Compound & Space group & Case & Functional & Result \\
\hline
φ-AgIn$_{2}$ & I4/mcm & - & optB88-vdW & density of states within about 0.2 eV of the Fermi energy 0.408 states/eV per atom \\
Ta5C3P2 & R-3m & - & DFT-HSE06 & density of states within about 0.2 eV of the Fermi energy 0.209 states/eV per atom \\
Pt$_{2}$NiPdGe$_{2}$ & P$\bar{4}$m2 & - & DFT-r2SCAN & density of states within about 0.2 eV of the Fermi energy 0.173 states/eV per atom \\
V$_{5}$Mn$_{4}$Cu & P4/mmm & - & vdW-DF-cx & density of states within about 0.2 eV of the Fermi energy 0.565 states/eV per atom \\
Ti$_{5}$WCo$_{4}$ & P4/mmm & - & HISS & density of states within about 0.2 eV of the Fermi energy 0.591 states/eV per atom \\
CoPb$_{8}$ & P$\bar{6}$2m & - & DFT (LDA) & density of states within about 0.2 eV of the Fermi energy 0.550 states/eV per atom \\
1T-VTe$_{2}$ & - & biaxial ε$_{∥}$ = -1.5%, (0001) plane & LDA+SOC & density of states within about 0.2 eV of the Fermi energy 0.899 states/eV per atom; largest atomic spin magnetic moment 0.346 Bohr magnetons; maximum absolute m$_{orb}$ over all atomic sites 0.000 Bohr magnetons \\
Hf$_{3}$GaC & Cmcm & - & DFT-r2SCAN & density of states within about 0.2 eV of the Fermi energy 0.483 states/eV per atom \\
Y$_{2}$Ir$_{6}$B & Fm$\bar{3}$m & biaxial ε$_{∥}$ = +1%, (001) plane & DFT-r2SCAN & density of states within about 0.2 eV of the Fermi energy 0.436 states/eV per atom; energy difference ΔE with respect to the unstrained lattice 3.750 meV/atom; average in-plane stress (tensile positive) 3.827 GPa \\
In$_{2}$CuMnS$_{4}$ & Amm2 & - & DFT-HSE06 & density of states within about 0.2 eV of the Fermi energy 0.237 states/eV per atom; DOS spin polarization near E$_{F}$ -60.31 %; largest atomic spin magnetic moment 4.257 Bohr magnetons \\
Co$_{3}$AgCu$_{4}$ & Cm & +2.25% [100]/[010] shear strain & DFT-r2SCAN & density of states within about 0.2 eV of the Fermi energy 0.501 states/eV per atom; DOS spin polarization near E$_{F}$ -44.02 %; largest atomic spin magnetic moment 1.954 Bohr magnetons; energy difference ΔE with respect to the unstrained lattice 0.466 meV/atom; shear stress τ 0.543 GPa \\
In$_{2}$PSb & P$\bar{4}$m2 & 4.5 GPa & HSEsol & density of states within about 0.2 eV of the Fermi energy 0.328 states/eV per atom; mean Fermi velocity ⟨v$_{F}$⟩ 11.52 10⁵ m/s \\
Fe3CoSi4 & R3 & - & MN15-L & density of states within about 0.2 eV of the Fermi energy 0.414 states/eV per atom; DOS spin polarization near E$_{F}$ -38.27 %; largest atomic spin magnetic moment 1.504 Bohr magnetons \\
ZrHf$_{2}$Al$_{4}$ & I4/mmm & - & SG4 & density of states within about 0.2 eV of the Fermi energy 0.580 states/eV per atom \\
Sc$_{3}$Sn & Pm$\bar{3}$m & - & DFT-r2SCAN & density of states within about 0.2 eV of the Fermi energy 2.033 states/eV per atom; mean Fermi velocity ⟨v$_{F}$⟩ 1.935 10⁵ m/s \\
Sc3Au2Ag & P4/mmm & - & mBEEF & density of states within about 0.2 eV of the Fermi energy 0.611 states/eV per atom \\
PtCo2PdNi4 & Pmmm & - & DFT-PBEsol & density of states within about 0.2 eV of the Fermi energy 1.444 states/eV per atom; DOS spin polarization near E$_{F}$ -76.10 %; largest atomic spin magnetic moment 1.785 Bohr magnetons \\
Ti$_{4}$Ru$_{5}$Al & P4/mmm & - & DFT-PBEsol & density of states within about 0.2 eV of the Fermi energy 0.252 states/eV per atom \\
MgZrZn & P4/nmm & - & DFT (LDA) & density of states within about 0.2 eV of the Fermi energy 0.582 states/eV per atom \\
La$_{3}$In$_{4}$Ge$_{2}$ & C2/m & ε$_{biax}$ = +3% in the (001) plane, all other strains zero & DFT-PBEsol & density of states within about 0.2 eV of the Fermi energy 0.455 states/eV per atom; energy difference ΔE with respect to the unstrained lattice 23.11 meV/atom; average in-plane stress (tensile positive) 4.207 GPa \\
Pd2B & Pnnm & - & GAM & density of states within about 0.2 eV of the Fermi energy 0.279 states/eV per atom \\
Ta$_{3}$W$_{2}$Nb$_{3}$ & Imm2 & 12 GPa & DFT (LDA) & density of states within about 0.2 eV of the Fermi energy 0.985 states/eV per atom \\
Cr$_{4}$GeC$_{2}$As & P$\bar{6}$m2 & - & DFT-HSE06 & density of states within about 0.2 eV of the Fermi energy 0.213 states/eV per atom; DOS spin polarization near E$_{F}$ -13.91 %; largest atomic spin magnetic moment 2.843 Bohr magnetons \\
Y$_{2}$Pt$_{3}$PdAl$_{2}$ & P3m1 & -1.5% uniaxial deformation along [0001], cell otherwise fixed & DFT-r2SCAN & density of states within about 0.2 eV of the Fermi energy 0.508 states/eV per atom; energy difference ΔE with respect to the unstrained lattice 2.343 meV/atom; stress along the uniaxial loading direction (positive for tension) -2.732 GPa \\